PBE+SOC run on monoclinic ordered Si0.25Ge0.75 in #8 finished: theoretical smallest direct gap = 0.366 eV
DFT (PBEsol) run on scheelite strontium tungsten oxide in #88, at 10 gigapascals finished: volume = 12.9 Å³ per atom